Formula & Theory & Energy change from the start [eV] \\
\hline
Si: silicon with 3 Cu added and 1 Si removed, in charge state +1, structure 4a6134 & PBEsol & -1.05 \\